{"formula": "Mn-for-Si substitution at the (111) twin interface in MnP-type NiSi", "case": "substituted for Si where the boundary is most open, one solute atom per 1.14 nm² of grain boundary", "xc": "DFT (r2SCAN)", "remark": "not checked against measurements", "energy change on moving the solute from a substitutional site in bulk NiSi to the segregation site [eV]": 0.11}
{"formula": "Al substituting for Si at the coincidence interface of Pnma NiSi(010) with two sheets of graphene", "case": "one solute atom per 1.13 nm², matched at 4:21 surface cells, rotated by 12.6°, graphene strained by 2.4% and 1%", "xc": "r2SCAN+rVV10", "remark": "not checked against measurements; an idealized interface, with no sites tried inside the graphene", "impurity segregation energy at the most favourable site with respect to a substitutional lattice site in bulk NiSi (negative = exothermic) [eV]": -0.36}